First-principles data

Formula  Symmetry  Theory  Remark  Electron band mass [mₑ]
Rb₃K₃Hg₃TeSe₂  Imm2  PBEsol+D3  doubtful  0.41
KTl2InBr4  P2/m  PBEsol  doubtful  0.31
Bi₂TeO₆  Ccce  LDA  -  0.48
ZnInGaTe₄ (zinc indium gallium telluride)  I4̄  r2SCAN  doubtful  0.13
K₂SnZn₂Te₄ (potassium tin zinc telluride)  C2/m  SCAN+rVV10  doubtful  0.41
GaAl₃P₃Sb  R3m  LDA  -  0.22
CdMg₂S₂Se  Imm2  PBEsol+U  -  0.20
SrAgPO4  Cmcm  r2SCAN  -  0.43
TaNb3N4  Cm  r2SCAN  -  0.50
ScYAl2N4  P2/m  TASK  -  0.38
ordered In₀.₅Ga₀.₅S  P3m1  HSE06+D3(BJ)  -  0.20
MgGaAsO  Pca2₁  LDA  -  0.14
Ca₄AsTe₂Cl  I4/mmm  vdW-DF  doubtful  0.44
Fr4ClBr3  Pm-3m  HSE06  -  0.35
K₆OTe₂  P3̄m1  TASK  -  0.43
Sr₂Li₂HfSe₅ (strontium lithium hafnium selenide)  C2/m  PBEsol  -  0.39
Sr2MgBN3  P4/mmm  r2SCAN  -  0.21
HgZn₄Se₄Te  Imm2  TM  -  0.07
ZnAlPSe  R3m  TPSS  -  0.35
Pb4Se3S  Cm  PBEsol  doubtful  0.27
InSiS3  P-31m  r²SCAN+D3(BJ)  -  0.23
ordered AlP₀.₈Sb₀.₂  Imm2  r2SCAN  -  0.33
Na₃Ba₃AsSb₂  P6̄2m  PBEsol  -  0.21
Na₃BaCa₂P₂Sb  Amm2  r²SCAN+D4  -  0.49